Task: estimate the LAK on r²SCAN geometries result for 4H-SiC (P63mc) with Sn on 6.25% of the C sites (3.0×10²¹ cm⁻³) (periodic array of neutral dopants, site beside 4 Si (hexagonal), at the undoped r2SCAN lattice, site symmetry 3m, no spin-orbit coupling) (remark: not checked against measurements; another form is close in energy, and other methods may prefer it; the doped cell is a semimetal).
Answer: calculated mean energy of the third-lowest impurity band in the gap (above the valence band edge) 2.11 eV, calculated bottom of the third-lowest impurity band in the gap (above the valence band edge) 1.43 eV, calculated top of the third-lowest impurity band in the gap (above the valence band edge) 3.20 eV, filling of the third-lowest impurity band in the gap 82 %, share on Sn of the third-lowest impurity band in the gap 34 % and share on Sn's neighbors of the third-lowest impurity band in the gap 24 %

Task: estimate the HSE06 on r²SCAN geometries result for P63mc 4H-SiC with 2.78% Sn occupancy of the C sublattice (1.3×10²¹ cm⁻³) (r2SCAN cell dimensions of the dopant-free crystal, periodic neutral dopants, h site 4-fold coordinated by Si, local point group 3m, spin-orbit effects excluded) (remark: not checked against measurements; another form is close in energy, and other methods may prefer it; the valence band edge is ill-defined).
Answer: calculated mean energy of the third-lowest impurity band in the gap (above the valence band edge) 1.19 eV, calculated bottom of the third-lowest impurity band in the gap (above the valence band edge) 0.820 eV, calculated top of the third-lowest impurity band in the gap (above the valence band edge) 1.41 eV, filling of the third-lowest impurity band in the gap 100 %, share on Sn of the third-lowest impurity band in the gap 34 % and share on Sn's neighbors of the third-lowest impurity band in the gap 21 %